{"formula": "ZB InAs", "xc": "r²SCAN", "ΔH_f [eV atom⁻¹]": -0.39, "observed": "formation enthalpy = -58.6 kJ/mol (298 K)"}
{"formula": "Na4IrO4", "sg": "I4/m", "xc": "r²SCAN", "bulk modulus B [GPa]": 53}
{"formula": "Nb3N", "sg": "Pnma", "xc": "r²SCAN", "net spin moment [Bohr magnetons per atom]": 0.00}
{"formula": "Al3Mn4Mo3Sc2C6", "sg": "P-62m", "xc": "r²SCAN", "bulk modulus B [GPa]": 157}
{"formula": "CdKAs", "sg": "Pnma", "xc": "r²SCAN", "net spin moment [Bohr magnetons per atom]": 0.00}
{"formula": "AgMoBaP3", "sg": "P4/mmm", "xc": "r²SCAN", "volume [Å³/atom]": 21.0}
{"formula": "SiTeO5", "sg": "Pnma", "xc": "r²SCAN+rVV10", "ΔH_f [eV atom⁻¹]": -1.87}
{"formula": "IrFeNa2O6", "sg": "P2_1/c", "xc": "r²SCAN+U", "G-modulus [GPa]": 73, "elastic modulus [GPa]": 185}